{"formula": "TiSi2", "sg": "No. 63", "case": "free-standing (110) slab, 0.46 nm thick,, 8 atomic layers, symmetric Si termination, as-cut d_12 = 0.40 Å to the subsurface Si layer, T = 300 K, I ∥ [1-10]", "xc": "PBEsol on rescaled r2SCAN geometries", "remark": "not checked against measurements", "width-normalized ballistic conductance at ΔE_F = -0.2 eV [G₀/nm]": 1.80, "width-normalized ballistic conductance at ΔE_F = -0.1 eV [G₀/nm]": 3.10, "width-normalized ballistic conductance at ΔE_F = +0.1 eV [G₀/nm]": 3.82, "width-normalized ballistic conductance at ΔE_F = +0.2 eV [G₀/nm]": 2.97}
{"formula": "Ir", "sg": "Fm-3m", "case": "free-standing 0.68 nm thick (110) film, 5 atomic layers, with 9.5 F atoms/nm² adsorbed in an ordered layer on the top face, 300 K, current along [001]", "xc": "r²SCAN", "remark": "not checked against measurements; magnetic here, unlike the bulk, perhaps spuriously; functionals differ widely on its moments", "G_ball/W [G₀/nm]": 7.71, "ballistic conductance per unit cross-sectional area [×10¹⁵ S/m²]": 0.877, "Sharvin conductance per unit area relative to the bulk value": 0.434, "ratio of electrical conductivity to that of the bulk for a common constant relaxation time": 0.204, "majority-spin ballistic conductance fraction G_maj/(G_maj + G_min) [%]": 49, "ballistic conductance ratio G/G_clean (same crystallographic direction)": 0.675}